Calculated properties

Q: What does HSE06 hybrid DFT give for Ag3Cl3F2 [Cm]?
A: The theoretical VBM–CBM gap is 0.25 eV.

Task: estimate the r2SCAN+rVV10 result for Cs2Ga6Ge3Te14 [P-3m1].
Answer: Cs 5p orbital occupancy per atom 6.0, barycentre of the filled part of the Cs 5p band referenced to the valence band edge E_v -8.58 eV, Ga 4s orbital occupancy per atom 1.1, barycentre of the filled part of the Ga 4s band referenced to the valence band edge E_v -7.01 eV, Ga 4p orbital occupancy per atom 1.9 and Ge 4s orbital occupancy per atom 1.6

Task: estimate the r2SCAN+U+rVV10 result for Mn(SO₄)₂ [C2/m, no. 12].
Answer: electron DOS effective mass 9.4 m₀, conduction-band effective DOS at 300 K 7.2e+20 per cm³, energy difference from the first conduction band to the next with the same spin 0.32 eV, valence-band hole effective mass 9.4 m₀, m_dh* 17 m₀ and valence band effective density of states N_v at 300 K 1.7e+21 per cm³

Task: estimate the r2SCAN+rVV10 result for C₁₁H₁₃BrN₂O [P2₁, no. 4].
Answer: C 2p orbital occupancy per atom 2.8, barycentre of the filled part of the C 2p band referenced to the valence band edge E_v -4.84 eV, H 1s orbital occupancy per atom 0.7, barycentre of the filled part of the H 1s band referenced to the valence band edge E_v -5.80 eV, O 2p orbital occupancy per atom 4.7 and barycentre of the filled part of the O 2p band referenced to the valence band edge E_v -2.98 eV

Q: What does r2SCAN+rVV10 give for SrSn₃Cl₈ [Pm3̄m, no. 221]?
A: The maximum chlorine nuclear quadrupole resonance (NQR) frequency is 2.61 MHz.

Q: What does r2SCAN meta-GGA give for Y₂HfAlN [P4/mmm, no. 123]?
A: The nearest-neighbour Hf–N distance is 2.19 Å, the nearest-neighbour Y–N distance is 2.39 Å and the nearest-neighbour Y–Al distance is 3.24 Å.

Q: What does r2SCAN meta-GGA give for CaRhAs [P2₁3, no. 198]?
A: The nearest-neighbour Rh–As distance is 2.34 Å and the nearest-neighbour Ca–As distance is 3.09 Å.

Q: What does r2SCAN+U give for CoInF₅ [C2/c, no. 15]?
A: The absolute value of the nuclear quadrupole coupling constant of indium is 195 MHz and the maximum indium nuclear quadrupole resonance (NQR) frequency is 31.8 MHz.

Task: estimate the r2SCAN+rVV10 result for H2SeO3 [P212121].
Answer: energy separation between the two highest valence bands 0.00 eV

Q: What does r2SCAN meta-GGA give for Ta₂Ru₃Sn₂ [R3m, no. 160]?
A: The heat of formation is -0.39 eV per atom.

Task: estimate the r2SCAN meta-GGA result for SrCa₈Ir₂ [C2/m, no. 12].
Answer: real part ε_1 of the complex permittivity for 633 nm light -4.8 and absorptive part ε_2 of the complex permittivity for 633 nm light 9.0

Task: estimate the r2SCAN+rVV10 result for C14H24Br3CoN4 [P-1].
Answer: elastic stiffness constant C11 33.7 GPa, elastic stiffness constant C12 7.8 GPa, elastic stiffness constant C13 14.2 GPa, elastic stiffness constant C22 34.4 GPa, elastic stiffness constant C23 13.3 GPa and elastic stiffness constant C33 33.6 GPa

Q: What does r2SCAN+rVV10 give for Ba₂MnTe₂F₂ [P4̄m2, no. 115]?
A: The average Bader volume of Ba is 25.4 Å3, the average Bader volume of Mn is 16.6 Å3, the average Bader volume of Te is 45.7 Å3 and the average Bader volume of F is 15.0 Å3.

Q: What does r2SCAN meta-GGA give for type K Eu₂Si₂O₇?
A: The valence band effective density of states N_v at 300 K is 1.4e+20 per cm³, the separation of the two highest valence bands in the VBM spin channel is 0.00 eV and the energy offset to the valence-band maximum of the other spin channel is 0.24 eV.

Task: estimate the r2SCAN+rVV10 result for Ba2UPuS6 [P21/c].
Answer: U spin moment magnitude (with SOC) 1.19 μ_B, Pu spin moment magnitude (with SOC) 4.38 μ_B and total spin moment M_spin with spin–orbit coupling (SOC) 5.76 μB per formula unit

Task: estimate the r2SCAN meta-GGA result for Ca₂Pt₂Al₃ [C2/m, no. 12].
Answer: 400–700 nm absorption cross section per volume of a sphere in water in the small-particle limit 24 μm²/μm³ and 700–1350 nm absorption cross section per volume of a sphere in water in the small-particle limit 6.4 μm²/μm³

Q: What does r2SCAN+U give for LiZn₂Mn₃O₈ [C2/m, no. 12]?
A: The average net Bader charge per Li atom is 0.90 e, the average net Bader charge per Zn atom is 1.36 e, the average net Bader charge per Mn atom is 1.95 e and the average net Bader charge per O atom is -1.18 e.

Task: estimate the r2SCAN + SOC result for K3AsO3S [R3c].
Answer: valence-band spin-splitting energy 0.00 meV and spin-splitting energy ΔE (CB) 0.00 meV

Q: What does r2SCAN meta-GGA give for TaRh₅ [Cmmm, no. 65]?
A: The shear modulus G is 150 GPa, the Young's modulus E is 381 GPa, the Poisson ratio (ν) is 0.27, the crystal density is 13.5 g/cc, the bulk modulus −V(∂P/∂V) is 277 GPa and the universal anisotropy index A^U is 0.37.

Q: What does r2SCAN meta-GGA give for Mg2MnGaN4 [Pmn21]?
A: The heat of formation is -0.65 eV per atom.

Task: estimate the r2SCAN+rVV10 result for Sb₂S₃ [R3̄m, no. 166].
Answer: energy separation between the two highest valence bands 1.25 eV

Q: What does r2SCAN meta-GGA give for Sr₂Pd₇In₁₂ [P6̄, no. 174]?
A: The average Bader volume of Sr is 20.1 Å3, the average Bader volume of Pd is 22.9 Å3 and the average Bader volume of In is 21.1 Å3.

Q: What does HSE06 hybrid DFT give for CsMnCrF₆ [P312, no. 149]?
A: The theoretical minimum direct energy gap is 5.05 eV.

Task: estimate the r2SCAN meta-GGA result for LiN₃ [C2/m, no. 12].
Answer: hole effective mass along the b axis 1.1 m₀, hole effective mass at 37 degrees from the direction perpendicular to the bc plane 1.9 m₀ and valence-band hole effective mass at an angle of 37° to c 14 m₀

Q: What does r2SCAN meta-GGA give for KCdP [P4/nmm, no. 129]?
A: The bandgap (r2SCAN, SOC not included) is 1.08 eV.

Q: What does r2SCAN meta-GGA give for Hf₄Ir₃Cu [Pmm2, no. 25]?
A: The Fermi-level DOS including spin-orbit effects is 0.52 per eV per atom and the cohesive energy including spin-orbit coupling is 6.72 eV per atom.

Task: estimate the r2SCAN meta-GGA result for Y3Rh7Cu2 [R-3m].
Answer: theoretical VBM–CBM gap 0.00 eV

Task: estimate the HSE06 hybrid DFT result for Ca5CdO6 [C2/m].
Answer: theoretical VBM–CBM gap 4.75 eV

Task: estimate the r2SCAN+rVV10 result for Ra₃SrS₄ [Cmmm, no. 65].
Answer: hole effective mass along the b axis 0.92 m₀, a-axis hole mass m_h,a 1.1 m₀ and hole effective mass along [001] 1.1 m₀

Q: What does r2SCAN+rVV10 shifted to the HSE06 gap give for RbNbOI4 [C2]?
A: The refractive index along the b axis at 589 nm is 2.29, the index of refraction at 589 nm along a principal axis tilted 3° from a is 3.26 and the refractive index at 589 nm nearly normal to the ab plane is 3.09.

Task: estimate the r2SCAN+U result for Ba₂Cu₇(AsO₄)₆ [P1̄, no. 2].
Answer: μ_0M_s 0.023 T

Task: estimate the r2SCAN meta-GGA result for SrPbHgO₂Cl₂ [Cm, no. 8].
Answer: effective mass of electrons 0.80 m₀